Computed values

[rev-vdW-DF2] adsorbed H on Si-precovered (13.4 nm⁻²) Ni-terminated δ-Ni2Si(100) (cell axes ordered b < a < c), slab cell with a surface area of 1.05 nm² (remark: the surface itself rearranges): shortest H–Si bond length between adsorbate and surface = 1.50 Å